Calculated properties

- monoclinic HfO2 [P21/c], interstitial B, charge +1: r2SCAN meta-GGA (remark: such values missed their lab check, which had only other elements; the frozen core may make Hf's shifts 10 to 20% too large) initial-state chemical shift of the hafnium 4f binding energy for one atom 3.4 Å from the centre of the defect, referenced to the perfect lattice 0.45 eV
- the aqueous conversion of [HfF3(H2O)5]⁺ (dodecahedral, singlet) to [HfF3(H2O)4]⁺ (capped trigonal prismatic, singlet), balanced by liquid water: ωB97M-V/SMD//B3LYP-D4 with no outer waters (remark: not checked against measurements; a structure keeps a stray imaginary mode) standard Gibbs free energy change at 25 °C 3.4 kJ/mol
- amorphous oxide of Ga and Zn in the atomic ratio 5:1, O atom (bonded to 2 Ga and 1 Zn; to 3 Ga and 1 Zn without the defect; 2.82 Å from the defect) at interstitial H (charge -1; as a hydroxyl; nearest metals Zn at 2.4 Å, Ga at 2.4 Å, Ga at 2.9 Å, Ga at 3.1 Å and Ga at 3.6 Å): HSE06 on r2SCAN geometries (remark: such values missed their lab check; a learned potential made the glass; metals trap two of the electrons, and in HSE06 such forms are almost never as stable as charge +1; includes a lasting rearrangement of the glass) ¹⁷O QCC (C_Q) 5.81 MHz
- ferroelectric LN [R3c, no. 161], Cr_i: r2SCAN meta-GGA (remark: a lower state may be missing) unpaired-electron count n_unp at a net charge of +2 2, Cr local moment for q = +2 (PAW sphere) 2.17 Bohr magnetons
- isolated system of one neutral rhodium atom and one neutral tantalum atom, lowest electronic state found, classical scattering by the repulsive part of the potential, Rh striking Ta at rest, by laboratory energy: scalar-relativistic r2SCAN (remark: not checked against measurements) nuclear stopping cross-section Sn(E) at E = 157 eV 340 eV Å², nuclear stopping cross-section Sn(E) at E = 471 eV 698 eV Å², nuclear stopping cross-section Sn(E) at E = 1569 eV 1400 eV Å², nuclear stopping cross-section Sn(E) at E = 4706 eV 2380 eV Å²
- O-precovered Ru(0001) (3.9 O per nm²) with adsorbed CHCHCHC(CH)CHC, 1.02 nm² cell: rev-vdW-DF2 (remark: the layer rearranges into a higher form than its reference, and a lower one may exist) net Bader charge of the adsorbate -1.09 e, work function change upon adsorption, ΔΦ -0.69 eV, highest-frequency harmonic mode of the adsorbate 3060 1/cm
- fluorinated monoclinic ZrO2(-111), with 18.0 F per nm², reaction ZrH4* → Zr vacancy + ZrH4(g) at a top Zr atom (originally bonded to already come out onto the surface, 6.4 Å from its site, and has 6 F), in a rebuilt form of the surface, 1.33 nm² cell: rev-vdW-DF2//r2SCAN+rVV10 (remark: not checked against measurements; includes a rearrangement of the surface; the surface has many rebuilt forms, and lower ones may exist; the surface is metastable, as it has a lower form) ΔE_des of the etch product 3.84 eV
- In-Ga-Zn oxide (amorphous, 1:1:2 metal atomic ratio), Ga atom (bonded to 6 O; 3.80 Å from the defect) at interstitial H (charge +1; as a hydroxyl; nearest metals Zn at 2.2 Å, Zn at 2.5 Å, In at 2.6 Å, In at 2.8 Å and In at 2.8 Å): r2SCAN meta-GGA (remark: not checked against measurements; a learned potential made the glass; without the cell's charged background, about 0.2 eV higher per unit of positive charge; with the core hole its sign may differ) Ga 1s binding energy shift in the initial-state approximation, relative to the Ga mean in the pristine film -0.15 eV, initial-state chemical shift of the Ga 1s XPS binding energy from the same atom's defect-free value 0.09 eV
- GaN [P63mc], Si on Ga's site at the threading mixed (a+c) dislocation, Burgers vector 1/3⟨11-23⟩, line along [0001], glide plane (1-100), lowest core structure found, one defect per 10.4 Å of line: r2SCAN meta-GGA (remark: this method missed its lab check in Si; the core shifts or is rebuilt, so it depends on the defects' spacing; may not be converged with the cell's size; the clean core glided as it trapped holes) binding energy to the dislocation (positive = attractive) at a Fermi level 0.5 eV above the VBM 0.96 eV, binding energy to the dislocation (positive = attractive) at a Fermi level 1.99 eV above the VBM 1.14 eV
- wurtzite aluminium nitride, B_i, with the pure elements as reservoirs: r2SCAN with HSE06 band edges (remark: a lower state may be missing; not checked against measurements) formation energy (EF = Eg/2) 5.27 eV, most stable charge state with the Fermi level at midgap 1 e
- V_O+NH near the interface of amorphous Al2O3 on amorphous InGaZnO4, 6.4 Å into the amorphous InGaZnO4 from interface 1: r2SCAN meta-GGA (remark: one site in one model; the defect moves or rebonds away from this site; a lower structure may be missing; not checked against measurements) NH binding energy Eb (vs. free radical, EF at the a-InGaZnO4 CBM, positive = bound) 2.42 eV
- aqueous conversion of [Zn(C2H4NO2)(H2O)4]⁺ (octahedral, singlet, ligand bound by 1 O on N and 1 carbonyl O, protonated at amide N) to [Zn(C2H4NO2)(H2O)3]⁺ (trigonal bipyramidal, singlet, ligand bound by 1 O on N and 1 carbonyl O, protonated at amide N), balanced by liquid water; ligand, in any protonation state: acetohydroxamate: r2SCAN-D4/SMD//B3LYP-D4 with no outer waters (remark: not checked against measurements) standard Gibbs free energy change at 25 °C 7.6 kJ/mol
- amorphous SiO2 with 4.1 OH/nm², isopropoxodimethylaluminium adsorbed on a full inhibitor layer of acetic acid (bound by AcOH + OH* → C2H3O2* + H2O; 3.4 per nm²), less one molecule per cell,, 1.45 nm² cell: transition-state theory on r2SCAN+rVV10 (remark: not checked against measurements; one patch of a glass that a learned potential made; the slab has a lower form; with estimated vibrations) Arrhenius desorption activation energy of the intact molecule at 250 °C 1.40 eV, log10 of the attempt frequency for molecular desorption in s⁻¹ at 250 °C 20.2, log10 of the rate constant for non-dissociative desorption in s⁻¹ at 150 °C 3.5, log10 of the rate constant for non-dissociative desorption in s⁻¹ at 250 °C 6.7, log10 of the rate constant for non-dissociative desorption in s⁻¹ at 350 °C 8.9
- manganese at the coincidence-lattice interface of rhodium (111) with the tantalum-terminated (0001) face of WC-type TaN, one solute atom per 1.00 nm², matched at 16:13 surface cells, rotated by 13.9°, TaN strained by 1.5% and 1.5%: DFT (PBEsol) (remark: not checked against measurements; an idealized interface, with no sites tried inside the TaN) minimum segregation energy over all sites, relative to a substitutional site in bulk Rh (negative if bound) 0.05 eV
- an adlayer of atomic H on Pt(111), 1.29 nm² cell: optB88-vdW//rev-vdW-DF2 ΔEf per adsorbate at 0.8 nm^-2 vs. H2(g), mean -0.38 eV, ΔEf per adsorbate at 2.3 nm^-2 vs. H2(g), mean -0.38 eV, ΔEf per adsorbate at 4.7 nm^-2 vs. H2(g), mean -0.36 eV, ΔEf per adsorbate at 7.0 nm^-2 vs. H2(g), mean -0.35 eV, ΔEf per adsorbate at 9.3 nm^-2 vs. H2(g), mean -0.33 eV, ΔEf per adsorbate at 11.7 nm^-2 vs. H2(g), mean -0.31 eV
- Hf0.5Zr0.5O2 (polar orthorhombic, No. 29) doped with Al on 3.12% of cation sites and F on 1.56% of anion sites, stress-free, one quasi-random Zr16Hf15AlO63F cell, single domain, axis 1 the long one and 3 along the polarization as counted from fluorite: DFT-LDA (remark: not checked against measurements) stiffness coefficient C44 88 GPa, stiffness coefficient C55 91 GPa, stiffness coefficient C66 129 GPa
- B-precovered Mo(110) (23.2 B per nm²) with adsorbed MoCl, 1.12 nm² cell: rev-vdW-DF2 net Bader charge of the adsorbate 0.67 e, work function change upon adsorption, ΔΦ -0.16 eV, highest-frequency harmonic mode of the adsorbate 430 1/cm
- TiN(111)/o-Hf0.5Zr0.5O2/TiN(111) capacitor with 5.6 excess O atoms/nm², O on N's site (1.1 Å into the electrode from the electrode's outer plane that the polarization points towards; nearest its centre are O at 0.0 Å, Ti at 2.1 Å and Ti at 2.1 Å) in a stack: PBEsol on r2SCAN geometries (remark: atoms' shifts narrowly missed their lab check; one small model of the interface; the oxide has a head-to-head domain wall) average initial-state N 1s BE shift due to the defect for the 3 atoms in the higher-valued of 2 groups 3.0 Å from its center 0.11 eV
- the gas-phase dissociative ionization e⁻ + RhCp(CO)(CNMe) → RhCp(CO)⁺ + CNMe + 2 e⁻, CNMe: methyl isocyanide: PBE0-D3(BJ)//ωB97X-D3(BJ) (remark: not checked against measurements) thermochemical reaction threshold ΔE(0 K) 9.23 eV
- Langmuir–Hinshelwood step acac(a) + HCOOH(a) → Hacac(a) + HCOO(a) over Rh(111), Hacac: acetylacetone (enol), acac: acetylacetonate: optB88-vdW//rev-vdW-DF2 (remark: the same calculation in rev-vdW-DF2 missed its lab check) transition-state energy relative to the separately adsorbed reactants 0.03 eV
- hexagonal hafnium diboride [P6/mmm, no. 191], hafnium vacancy migration, self-diffusion: r2SCAN meta-GGA (remark: not checked against measurements; activation energies built on it missed their lab check) migration energy in the (001) plane 6.67 eV, upper bound on the 3D migration barrier 8.99 eV
- the gas-phase dissociation CHClBrI⁻ (in loosely held pieces) → CHClBr + I⁻: ωB97M-V//ωB97X-D3(BJ) (remark: not checked against measurements) ΔE_diss(0 K) 0.41 eV
- 4H-SiC [P63mc], B on C's site next to a vacancy of Si, 4H polytype, charge -3, on the Si site with 4 C at 1.88 to 1.89 Å and the C site with 4 Si at 1.88 to 1.90 Å, atom: C with 3 Si at 1.78 to 1.80 Å, 2.0 Å from the defect: r2SCAN ΔSCF (remark: such values missed their lab check) C 1s core-level shift relative to the same site in the perfect crystal -2.88 eV, C 1s binding energy minus its site-averaged value in the defect-free lattice -2.91 eV, initial-state contribution to the C 1s core-level shift relative to the same site in the perfect crystal -2.55 eV, ΔEB(C 1s) due to final-state effects (vs. the same site in the pristine host) -0.33 eV
- Ta (110), bare, reaction aniline → C6H6N* + H* (by C-H scission), 1.23 nm² cell, gas at 10 Pa: transition-state theory on rev-vdW-DF2//r2SCAN+rVV10 (remark: this method missed its lab check on sticking probabilities) log10 of the site-normalised net rate (s⁻¹) at 150 °C, parallel reactions not considered 4.4, log10 of the site-normalised net rate (s⁻¹) at 250 °C, parallel reactions not considered 4.4, log10 of the site-normalised net rate (s⁻¹) at 350 °C, parallel reactions not considered 4.3, log10 of the site-normalised net rate (s⁻¹) at 450 °C, parallel reactions not considered 4.3